P21/c monoclinic HfO2 with 12.5% La and 6.25% Ge cation-site substitution and 3.12% compensating O-site vacancies, stress-free, Hf26La4Ge2O62 SQS supercell, one configuration by HSE06 (remark: the monoclinic phase is strongly distorted) → mean static permittivity (at fixed strain) 19.4, lowest principal static permittivity (at fixed strain) 16.3, middle principal static permittivity (at fixed strain) 20.3, highest principal static permittivity (at fixed strain) 21.6